Simulation summary

- Ba2Pd3O5 (Cmmm): PBEsol+DMFT calculated VBM–CBM gap 0.39 eV
- La6Co2Ni (P-31m): r²SCAN volume per atom 31.8 Å³/atom
- HZn2PSe5 (P-1): SevenNet-0 (machine-learned potential) (remark: doubtful: it relaxed to a cell whose proportions differ from the given one's by over 8%; without LO-TO splitting) ω_max(Γ) 2050 cm-1
- KGdRu2O6 (P4/mmm): LAK (remark: doubtful) largest single-site spin moment (m_max) 6.715 μ_B
- MgZrPd2 (Cmmm), (100) in-plane biaxial strain of +4.5%: r²SCAN (remark: doubtful) volume per atom 17.9 Å³/atom
- FeCuSbAsO6 (R3): r²SCAN (remark: doubtful: it includes the strain energy of another functional's geometry) formation energy from the elements -1.10 eV atom⁻¹
- manganese(III) sulfide (R-3c), (0001) in-plane biaxial strain of -1%: r²SCAN net magnetization 0.00 μB/atom
- gallium antimonate (P1): AM05 calculated Eg (direct) 0.438 eV
- KPtH3 (P63/mmc): GGA-PBEsol calculated VBM–CBM gap 0.00 eV
- Mg2TaSe3 (P-3m1): r²SCAN elastic stiffness c33 138.1 GPa, elastic stiffness c44 60.42 GPa, polycrystalline Poisson's ratio ν (Hill average) 0.280, polycrystalline longitudinal sound velocity 4.686 km s⁻¹, speed of sound (shear waves, polycrystal) 2.589 km s⁻¹, elastic Debye temperature θD 320.3 K
- Co6Ag2FeNi (Amm2): r²SCAN formation energy from the elements 0.14 eV atom⁻¹
- In2Ga2SSe3 (Pm): r2SCAN+rVV10 directionally averaged hole effective mass (harmonic mean) 0.352 m0